Simulation summary

AlCo2Ge2 (P-3m1), -1% biaxial strain in the (0001) plane / PET-OMat-S (machine-learned potential) / average volume per atom 13.5 A^3/atom